formula & space group & case & method & remark & result \\
\hline
Zn5S2SeTe2 & R3m & under uniaxial strain of +1% in the [1-100] direction & GGA-PBEsol & - & lowest optical phonon at the zone centre (negative if imaginary) 32.81 cm⁻¹ \\
MgSnBr6 & R-3 & - & HISS+SOC & - & theoretical smallest direct gap 2.721 eV \\
MgTiCu2Ga2 & P-3m1 & lattice parameters set to MgScCu2Ga2 values & WC+SOC & - & theoretical band gap 0.00 eV \\
Ga5N2PAs2 & R3m & - & PET-OMAD-S (machine-learned potential) & - & formation energy -0.17 eV/atom \\
CaZrO3 & R-3c & - & r²SCAN & - & electron effective mass 0.73 m_e \\
Sb2Ti4O11 & C2/m & - & MACE-MPA-0 (machine-learned potential) & - & highest zone-centre vibration of the computed cell 878.9 cm⁻¹ \\
BaSrCd2O2S2 & P3m1 & - & r²SCAN & - & lattice constant a 4.124 Å; lattice constant c 12.36 Å; density 4.981 g/cm³; mean distance to the nearest neighbour 2.331 Å \\
AuGaSn & F-43m & on the lattice of NiGaSn & rev-vdW-DF2 & - & density of states within about 0.2 eV of the Fermi level 0.259 states/eV per atom; mean Fermi velocity 11.19 10⁵ m/s \\
Ba2IrBiO6 & P-1 & - & DFT-LDA & - & magnetic moment 0.19 μB/atom \\
SrPbSb2O4Cl2 & Amm2 & - & evGW0@r2SCAN & - & theoretical smallest direct gap 4.260 eV \\
Ag4RhCu & I422 & - & MACE-MPA-0 (machine-learned potential) & - & volume 17.3 Å³/atom \\
CoNi3 & R-3m & +1.6% biaxial strain in the (0001) plane & GGA-PBEsol & - & lowest optical phonon at the zone centre (negative if imaginary) 112.3 cm⁻¹ \\
TiV2MoO6 & R3 & - & r²SCAN & doubtful & lattice constant a 5.023 Å; lattice constant c 14.31 Å; density 5.445 g/cm³; mean distance to the nearest neighbour 1.980 Å; shortest distance from Ti to its first shell of neighbours 1.922 Å; longest distance from Ti to its first shell of neighbours 2.060 Å \\
ScCuGe & P-62m & - & GGA-PBEsol & - & volume 15.7 Å³/atom \\
BaSr2TiSn2O9 & P3m1 & - & rigid-ion Morse (force field) & - & lowest optical phonon at the zone centre (negative if imaginary) 104.7 cm⁻¹ \\
Be2SnSiP4 & I-4 & under biaxial strain of +3% in the (001) plane & r²SCAN & - & static dielectric constant 11.2 \\